{"compound": "initially unpassivated RuAl(110) with oxygen adsorbed to an areal density of 12.0 atoms/nm²", "system": "in-plane supercell area: 1.00 nm2", "method": "rev-vdW-DF2//r2SCAN+rVV10", "remark": "a rebuilt layer, which a real surface needn't reach; r2SCAN+rVV10 missed its lab check on level shifts; r2SCAN+rVV10's magnetism here may be an artefact", "change in work function from the unmodified surface [eV]": 0.46}